We ran r2SCAN meta-GGA on the potassium cadmium gold sulfide K2CdAu4S4 (space group Ibam) and found that its electronic permittivity is 5.33, its ionic permittivity is 3.98, its refractive index is 2.31, its birefringence is 0.296, its reflectance below the gap is 0.156 and its electronic polarisability is 38.8 Å³ per formula unit.

When intermetallic BaSr3Sn2 (space group Pmc21) is calculated with r2SCAN meta-GGA, the electronic permittivity is 13.9, the ionic permittivity is 11.8, the refractive index is 3.73, the birefringence is 0.143, the reflectance below the gap is 0.333 and the electronic polarisability is 46.5 Å³ per formula unit.

When Sm2OSeF2 (space group P63/m) is calculated with r2SCAN meta-GGA, the electronic permittivity is 4.45, the ionic permittivity is 8.83, the refractive index is 2.11, the birefringence is 0.175, the reflectance below the gap is 0.127 and the electronic polarisability is 13.1 Å³ per formula unit.

When orthorhombic cesium lead chloride (space group Pnma) is calculated with HSE06 hybrid DFT, the electronic permittivity is 3.42, the refractive index is 1.85, the birefringence is 0.032, the reflectance below the gap is 0.089 and the electronic polarisability is 18.4 Å³ per formula unit.

We ran HSE06 hybrid DFT on the barium strontium zirconium oxide BaSr2ZrO5 (space group Immm) and found that its electronic permittivity is 3.67, its refractive index is 1.92, its birefringence is 0.023, its reflectance below the gap is 0.099 and its electronic polarisability is 16.8 Å³ per formula unit.

When α-magnesium sesquicarbide is calculated with HSE06 hybrid DFT, the electronic permittivity is 5.09, the refractive index is 2.26, the birefringence is 0.719, the reflectance below the gap is 0.149 and the electronic polarisability is 8.62 Å³ per formula unit.

When hexagonal antiperovskite Ba3SbN is calculated with r2SCAN and r2SCAN+rVV10, the electronic permittivity is 9.00, the ionic permittivity is 23.5, the refractive index is 3.00, the birefringence is 0.078, the reflectance below the gap is 0.250 and the electronic polarisability is 28.2 Å³ per formula unit.

When Ge4 O9 Sr1 (space group P321) is calculated with r2SCAN meta-GGA, the electronic permittivity is 3.21, the ionic permittivity is 9.32, the refractive index is 1.79, the birefringence is 0.002, the reflectance below the gap is 0.080 and the electronic polarisability is 18.0 Å³ per formula unit.

We ran HSE06 hybrid DFT on sodium pentafluorotellurate(IV) (NaTeF5) (space group Pnma) and found that its electronic permittivity is 2.10, its refractive index is 1.45, its birefringence is 0.064, its reflectance below the gap is 0.034 and its electronic polarisability is 6.84 Å³ per formula unit.

We ran HSE06 hybrid DFT on tribarium silicate (Ba3SiO5) (space group P-43m) and found that its electronic permittivity is 3.17, its refractive index is 1.78, its birefringence is 0.000, its reflectance below the gap is 0.079 and its electronic polarisability is 16.5 Å³ per formula unit.

When Ba6TeS5 (space group C2/m) is calculated with HSE06 hybrid DFT, the electronic permittivity is 4.49, the refractive index is 2.12, the birefringence is 0.002, the reflectance below the gap is 0.129 and the electronic polarisability is 52.9 Å³ per formula unit.

We ran r2SCAN meta-GGA on calcium peroxide (CaO2) (space group C2/c) and found that its electronic permittivity is 3.19, its ionic permittivity is 5.08, its refractive index is 1.79, its birefringence is 0.197, its reflectance below the gap is 0.080 and its electronic polarisability is 3.82 Å³ per formula unit. Measurements on CaO2 (tetragonal, I4/mmm) find a refractive index of 1.895 (at 589 nm).